a-Ge0.14Se0.8S0.06 by r²SCAN+rVV10 (remark: a learned potential made the glass) -> density 4.064 g/cm³, Young's modulus 11.9 GPa, mean coordination 2.28, mean bond length 2.354 Å, formation energy -0.0366 eV/atom
amorphous silicon lanthanum oxynitride (La/(Si+La) = 0.15, N/(N+O) = 0.6) by r²SCAN+rVV10 (remark: a learned potential made the glass) -> density 3.509 g/cm³, Young's modulus 139 GPa, mean coordination of the cations 4.42, mean bond length 1.922 Å, formation energy -1.87 eV/atom
amorphous Sb36Ge27In7Te30 by r²SCAN with HSE06's shift (remark: a learned potential made the glass) -> refractive index at 1550 nm 5.462
a-Ge0.41As0.28Te0.15Se0.16 by r²SCAN+rVV10 (remark: a learned potential made the glass) -> density 5.081 g/cm³, Young's modulus 35.8 GPa, mean coordination 3.09, mean bond length 2.521 Å, formation energy 0.0322 eV/atom
Mo0.77Cu0.23 metallic glass by r2SCAN (remark: a learned potential made the glass) -> density 9.730 g/cm³, mean coordination 12.7, mean bond length 2.812 Å, formation energy 0.348 eV/atom
a-Si0.37Sr0.37Al0.26O1.5 by r2SCAN (remark: a learned potential made the glass) -> static dielectric constant 8.82
amorphous silicon magnesium oxynitride (Mg/(Si+Mg) = 0.13, N/(N+O) = 0.58) by r²SCAN+rVV10 (remark: a learned potential made the glass) -> density 2.804 g/cm³, Young's modulus 171 GPa, mean coordination of the cations 4.09, mean bond length 1.763 Å, formation energy -1.79 eV/atom
a-Na0.34Al0.31Si0.2Mg0.15O1.185 by r²SCAN+rVV10 (remark: a learned potential made the glass) -> density 2.577 g/cm³, Young's modulus 72.0 GPa, mean coordination of the cations 4.47, mean bond length 2.028 Å, formation energy -2.85 eV/atom